compound	symmetry	theory	remark	energy of mixing from NbTi3Si4 and TaTi3Si4 in the Pmmm structure [meV/atom]
TaNbTi6Si8	Fmmm	AM05	doubtful: it includes the strain energy of another functional's geometry	0.093